Calculated properties

## Cd2As2O7 (cadmium pyroarsenate), thin (110)-oriented layer, about 11 Å thick
DFT-PBEsol results
electron affinity: 5.36 eV

## SnSi5Ge6 [Cm, monoclinic]
HSEsol results
theoretical widest gap near the Fermi level: 0.998 eV
theoretical gap between filled and empty levels: 0.998 eV

## TiTa2NbAl12 [Pmmm]
DFT-PBE results
remark: doubtful: the average over energy may be far from the value at the Fermi level itself, and can even change the other way
density of states within about 0.4 eV of the Fermi level: 0.248 states/eV per atom

## BiSb3S2Te4 [Cm, monoclinic], V_S (q = 0) (next to 3 Sb), 30-atom cell
PBE+D3(BJ) results
theoretical gap between filled and empty levels: 0.042 eV

## ordered In0.5Ga0.5Se [Pm, monoclinic], free-standing 2D crystal, 1 layer
r2SCAN+D4 results
theoretical band gap: 2.18 eV

## HfGeSi4N8 [I-4], neutral H interstitial, 28-atom cell, from the pure elements
DFT-PBEsol results
formation energy: 1.26 eV

## hcp zinc(0001) [P63/mmc, hexagonal], 10.2 Å film
PBE+D4 results
work function: 4.25 eV
measured: work function 4.26 eV ((0001) face, photoelectric)

## Ge2Sb2Te5 (GST) [Cm, monoclinic], (0 1 0) surface plane, 6.1 Å film
WC results
remark: doubtful: it includes the strain energy of another functional's geometry
surface energy: 0.20 J/m²

## A15 triniobium aluminide
DFT (LDA) results
density of states within about 0.4 eV of the Fermi level: 1.271 states/eV per atom

## ordered Ga0.5Al0.5N(0 1 0) [Cm, monoclinic], 4.7 Å film
DFT-PBEsol results
ionization potential: 5.53 eV

## Cd2SiO4 (cadmium orthosilicate) [Pbam, orthorhombic], (0 1 0) surface plane, 4.9 Å film
DFT-PBE results
ionization potential: 4.77 eV

## Fe2GeSi [Pmn21], (010) surface, 16.5 Å film
DFT-PBEsol results
density of states within about 0.2 eV of the Fermi level: 0.768 states/eV per atom
spin polarisation near the Fermi level: -39.25 %
largest spin moment on one atom: 2.067 μB

## SnSiO4 [Pmn21], (100) surface, 8.9 Å film
DFT-PBE results
electron affinity: 6.02 eV

## Mg3ZnO4 [P4/mmm], (110) surface, 6.4 Å film
DFT-PBE results
ionization potential: 4.85 eV

## chalcopyrite MgSnAs2 [I-42d], neutral As vacancy, 32-atom cell
DFT-r2SCAN results
largest spin moment on one atom: 0.119 μB

## platinum palladium nickel silicide (PtPdNi2Si4) [Pm, monoclinic]
PET-OMat-S (machine-learned potential) results
volume: 13.6 Å³ per atom

## ordered Rb0.5K0.5Ba3 [P-6m2, hexagonal]
DFT-r2SCAN results
lattice constant a: 9.246 Å
lattice constant c: 7.662 Å
density: 2.776 g/cm³
mean distance to the nearest neighbour: 4.530 Å
mean distance from Ba to its 12 nearest neighbours: 4.640 Å

## face-centered cubic palladium(0 0 1), 11.6 Å film
optB88-vdW results
theoretical band gap: 0.00 eV
measured: bulk Pd (Fm-3m): band gap 0 eV (a metal, no gap)

## tin platinum sulfide (SnPtS4) [Imma, orthorhombic], (1 1 0) surface plane, 10.2 Å film
DFT-PBE results
electron affinity: 5.16 eV

## CoRhAl intermetallic [P3m1, trigonal]
DFT-PBEsol results
volume: 12.6 Å³ per atom

## TiSnS4 [Imma], (110) surface, 7.5 Å film
DFT-HSE06 results
theoretical band gap: 1.40 eV

## monoclinic Nb6C5 [C2/m]
BLYP results
theoretical band gap: 0.00 eV
measured: Nb6C5 (phase not stated): band gap 0 eV (a metal, no gap)

## hexagonal vanadium disilicide(0001), 6.3 Å film
DFT-PBEsol results
net magnetic moment: 0.26 μB per atom

## As2S3 [P-1]
HSE06@PBE results
theoretical band gap: 2.40 eV
measured: As2S3 (amorphous): optical gap 2.22 eV